First-principles data

Mg2Sn2SbPAs2 (P1), superlattice, 1/1 stacking by PET-MAD-S 1.6+D3(BJ) (machine-learned potential) → volume per atom 28.2 Å³/atom
GeAs (I4mm) by SOGGA → volume per atom 19.6 Å³/atom